Calculated properties

## indium tin selenide In11SnSe12 (Cm, #8)
DFT-r2SCAN results
mean density of states in a window of roughly ±0.4 eV centred on EF: 0.158 states/eV per atom

## Mo3VSe3Te5 (P3m1)
DFT (LDA) results
mean density of states in a window of roughly ±0.4 eV centred on EF: 0.202 states/eV per atom
DOS spin polarization near EF: -19.12 %
largest atomic spin magnetic moment: 1.109 μB

## Sr2Pd4AuGa3 intermetallic (P-4m2, #115), substitutional zinc on the gallium site (5-fold site), 6.67% Zn
HSEsol results
mean density of states in a window of roughly ±0.4 eV centred on EF: 0.364 states/eV per atom

## barium niobium nickel arsenide BaNbNiAs2 (I-4m2, #119), substitutional antimony on the arsenic site, 1 in 10
optPBE-vdW results
mean density of states in a window of roughly ±0.4 eV centred on EF: 0.720 states/eV per atom

## platinum boride Pt2B (Fddd, #70)
DFT-PBEsol results
mean density of states in a window of roughly ±0.4 eV centred on EF: 0.308 states/eV per atom

## Pt4SSe4Te3 (P1, #1), substitutional phosphorus on the selenium site (site 4 of 4), 1 in 8
DFT-HSE06 results
remark: doubtful: the average over energy may be far from the value at the Fermi level itself, and can even change the other way
mean density of states in a window of roughly ±0.4 eV centred on EF: 0.176 states/eV per atom

## BaAuAl2Ge (I4mm), neutral Al-on-Au antisite, 25-atom cell
r2SCAN+SOC results
mean density of states in a window of roughly ±0.4 eV centred on EF: 0.281 states/eV per atom

## ZnCuRhY3Mg3 (P3, #143), substitutional zirconium on the yttrium site, 1 in 9
BEEF-vdW results
mean density of states in a window of roughly ±0.4 eV centred on EF: 0.784 states/eV per atom

## keithconnite (Pd20Te7), substitutional iodine on the tellurium site (12-fold site), 1 in 14
DFT (LDA) results
mean density of states in a window of roughly ±0.4 eV centred on EF: 0.461 states/eV per atom

## MgNi2SbO6 (R3), Cd substituting for Ni (site 2 of 2), 1 in 8
DFT-r2SCAN results
mean density of states in a window of roughly ±0.4 eV centred on EF: 0.173 states/eV per atom
DOS spin polarization near EF: 99.35 %
total spin magnetic moment of the cell: 10 μB
largest atomic spin magnetic moment: 1.539 μB

## Ir2Rh intermetallic (P4/mmm, #123), neutral rhodium vacancy defect, 54-atom cell
DFT-PBEsol results
mean density of states in a window of roughly ±0.4 eV centred on EF: 1.059 states/eV per atom

## La7Pt28Al20Sn intermetallic (R-3, #148)
DFT-r2SCAN results
mean density of states in a window of roughly ±0.4 eV centred on EF: 0.272 states/eV per atom